PBEsol ΔSCF on r2SCAN+rVV10 geometries predicts that a surface Co atom (bonded to 9 Co, and to Si of the adsorbate; level with the adsorbate-free surface's top heavy atom; one of 2 alike) beside the adsorbed product of the step SiH2Cl* → SiH2* + Cl* (earlier: SiH2Cl2 dissociates at its bond to Cl) on clean Co(0001) surface (θ = 1.19 nm⁻²) (remark: its lab check passed, but had no case like this; its calibration, in a metal, may not carry over; the product may have lower forms; about the mean of a spin-split line) has a Co 2p3/2 core-level binding energy relative to E_F (calibrated against one experimental peak) of 778.24 eV.